DFT results

Formula	Space group	Functional	Valence-band separation E_v1 − E_v2 [eV]
C17H15BrN2O2	P-1, #2	r²SCAN+rVV10	0.07